First-principles data

The ligand transfer F* + SiHCl(CH3)2 → H* + SiFCl(CH3)2, which hands H to a top Zn atom (originally bonded to 4 F and 1 O) on fluorinated (10-10) facet of wurtzite-phase ZnO carrying 11.9 F per square nanometre (1.34 nm² surface cell) was studied in r2SCAN+rVV10 (remark: not checked against measurements; other bonds change too; the surface is metastable, as it has a lower form), where its ΔE$_{rxn}$ (separated reactants → separated products) equals -0.09 eV, its reaction energy before product desorption, relative to the separated reactants equals -0.96 eV and its product desorption energy equals 0.87 eV.

Within rev-vdW-DF2 on r2SCAN+rVV10 geometries, the reaction Si-O + HF → Si-F + H-O of one molecule with one Si-O bond in vitreous SiO$_2$ (for one representative 1.63 Å Si–O bond, attacked Si coordinated by 4 O, leaving O by 2 Si, Si–O–Si angle 126°) (remark: the same calculation in r2SCAN+rVV10 missed its lab check on reaction energies; a learned potential made the glass) is found to have a ΔE$_r$ with respect to the isolated gas molecule and the empty glass host (exothermic if < 0) of 0.21 eV.

Within r2SCAN+rVV10, the reaction [S]* + MoCl5 → Cl* + [S]MoCl4* at a full inhibitor layer of benzenethiol (bound by PhSH → C6H5* + S* + ½ H2; 2.0 per nm²) on bare W(110) (1.48 nm² cell) (remark: not checked against measurements) is found to have a reaction energy before product desorption, relative to the separated reactants of -2.36 eV and a ΔE$_{rxn}$ (separated reactants → separated products) of 1.27 eV.

Within r2SCAN+rVV10, the reaction Ru(C6H6)(chd·H)* + H2 → Ru(chd·H)(H2)* + C6H6 (with the co-reactant's H-H bond parted) on amorphous Si3N4 with 4.3 NH2 and 4.3 NH per nm², carrying the product of N-H* + Ru(C6H6)(chd) → N-Ru(C6H6)(chd·H)* (1.16 nm² cell) (remark: not checked against measurements; its edge-sharing tetrahedra may be unusually reactive; one patch of a glass that a learned potential made; the precursor's own reaction is doubtful; the slab has a lower form) is found to have a reaction energy before product desorption, relative to the separated reactants of -0.52 eV, a ΔE$_{rxn}$ (separated reactants → separated products) of 0.47 eV and a desorption energy of the gaseous by-product of 0.99 eV.

Within r2SCAN+rVV10//rev-vdW-DF2, the dissociation of adsorbed NH into adsorbed H and N on Ni(111) (remark: not checked against measurements) is found to have a reaction energy for separately adsorbed reactants and products of 0.36 eV.

Within r2SCAN+rVV10, the reaction MoCl5 → MoCl3* + Cl* + Cl* (in which further bonds part too) on bare C54 TiSi$_2$(001) surface (1.57 nm² supercell) (remark: not checked against measurements; other bonds change too; the slab has a lower form) is found to have a reaction energy before product desorption, relative to the separated reactants of -7.87 eV.

Within r2SCAN+rVV10//rev-vdW-DF2, the conversion of surface-bound IrCl(CO)$_3$ and SiH$_3$ into surface-bound Ir(CO)$_3$ and SiH$_3$Cl on Ir(111) (remark: this method puts whole depositions too far uphill) is found to have a reaction energy for separately adsorbed reactants and products of 0.92 eV.

Within rev-vdW-DF2, the reaction NH* → H* + N* on Al-terminated RuAl(100) (remark: not checked against measurements) is found to have a reaction energy for separately adsorbed reactants and products of 0.28 eV.